Calculated properties

We ran optB88-vdW//rev-vdW-DF2 on the reaction WBr5* + SiI3* → WBr4* + SiBrI3* on Si-terminated tetragonal WSi2(112) (remark: this method puts whole depositions too far uphill; the surface itself rearranges; an adsorbate has partly split) and found that its reaction energy with each species adsorbed separately is -0.25 eV.